Calculated properties

[rev-vdW-DF2] TiHf2Te6 (space group C2/m, no. 12): enthalpy of formation = -0.8 eV atom⁻¹
[HSE] VMgF6 (space group Cm, no. 8): enthalpy of formation = -3.3 eV atom⁻¹
[LDA] Mn3CdSe2Te2 (space group R3m, no. 160) (remark: not the ground state; doubtful: it includes the strain energy of another functional's geometry): enthalpy of formation = 0.1 eV atom⁻¹
[HSE06+D3(BJ)] C2H4As4 (space group Cc, no. 9) (remark: doubtful: it includes the strain energy of another functional's geometry): enthalpy of formation = 0.1 eV atom⁻¹
[r²SCAN] PtRbCsCl4Br2 (space group I-4m2, no. 119): enthalpy of formation = -1.4 eV atom⁻¹
[MS-PBEl] FeCu2Ga (space group P4/mmm) (remark: doubtful: it includes the strain energy of another functional's geometry): enthalpy of formation = -0.1 eV atom⁻¹
[GGA-PBEsol] In8CoZr2 (space group P4/mmm, no. 123): enthalpy of formation = -0.2 eV atom⁻¹
[SCAN] Cs2TeCl4Br2 (space group I4/mmm, no. 139): enthalpy of formation = -1.5 eV atom⁻¹
[PET-MAD-S 1.6 (machine-learned potential)] Sc2Hf5N3 (space group R-3m, no. 166): enthalpy of formation = -1.1 eV atom⁻¹
[rev-vdW-DF2] SnIn4Se7 (space group P-3m1): enthalpy of formation = -0.5 eV atom⁻¹
[RPA@r²SCAN] Ru3YB2 (space group P6/mmm, no. 191): enthalpy of formation = -0.5 eV atom⁻¹
[SevenNet-0 (machine-learned potential)] ordered Sn0.75Si0.75Ge0.5C (space group Pmm2, no. 25): enthalpy of formation = 0.3 eV atom⁻¹
[LDA] Zr3PtPdNiAl3 (space group P-62c) (remark: doubtful: it includes the strain energy of another functional's geometry): enthalpy of formation = -0.8 eV atom⁻¹
[rev-vdW-DF2] ZrHf2S4Se2 (space group P-3m1, no. 164): enthalpy of formation = -1.6 eV atom⁻¹
[LDA] BiSb5Te9 (space group P3m1) (remark: doubtful: it includes the strain energy of another functional's geometry): enthalpy of formation = -0.1 eV atom⁻¹
[HSE] AlGaNSb (space group P3m1, no. 156) (remark: doubtful: it includes the strain energy of another functional's geometry): enthalpy of formation = 0.1 eV atom⁻¹
[GGA-PBEsol] Pd4OsSc5 (space group P4/mmm, no. 123): enthalpy of formation = -0.8 eV atom⁻¹
[HSE] SnAgPd2 (space group P4/mmm, no. 123) (remark: doubtful: it includes the strain energy of another functional's geometry): enthalpy of formation = -0.5 eV atom⁻¹
[LAK] Hg2MgS3 (space group Cm, no. 8), Cm-type ordering (remark: doubtful: it includes the strain energy of another functional's geometry): enthalpy of formation = -0.6 eV atom⁻¹
[SCAN] NiAu2 (space group Cmcm): enthalpy of formation = 0.1 eV atom⁻¹
[mBEEF] Ag2GeSiTe4 (space group Fmm2) (remark: doubtful: it includes the strain energy of another functional's geometry): enthalpy of formation = -0.1 eV atom⁻¹
[SevenNet-0 (machine-learned potential)] GaFe2C (space group P63/mmc, no. 194) (remark: not the ground state): enthalpy of formation = -0.1 eV atom⁻¹
[PET-MAD-S 1.6 (machine-learned potential)] RhLiRb2F6 (space group Fm-3m, no. 225): enthalpy of formation = -2.7 eV atom⁻¹
[PET-OMat-S (machine-learned potential)] TaMnNiRh (space group I-4m2): enthalpy of formation = -0.3 eV atom⁻¹
[r²SCAN] IrCo3Ti4As4 (space group P-43m, no. 215): enthalpy of formation = -0.9 eV atom⁻¹
[GGA-PBEsol] ZnPtHfMg (space group P-42m, no. 111): enthalpy of formation = -0.6 eV atom⁻¹
[PET-OMat-S (machine-learned potential)] Ga2Pb (space group I4/mmm, no. 139): enthalpy of formation = 0.1 eV atom⁻¹
[GGA-PBEsol] ZnRu3Hf4 (space group P4/mmm, no. 123): enthalpy of formation = -0.6 eV atom⁻¹
[HSE] Y2SnTe4 (space group P1), P1 order: enthalpy of formation = -1.2 eV atom⁻¹
[SCAN+rVV10] Co5Ge (space group P-3m1, no. 164) (remark: doubtful: it includes the strain energy of another functional's geometry): enthalpy of formation = -0.1 eV atom⁻¹
[PET-OMat-S (machine-learned potential)] Pt4CoMn3 (space group C2/m, no. 12) (remark: not the ground state): enthalpy of formation = -0.3 eV atom⁻¹
[HSE] Ga5Tl3C6 (space group Pm, no. 6) (remark: doubtful: it includes the strain energy of another functional's geometry): enthalpy of formation = 1.1 eV atom⁻¹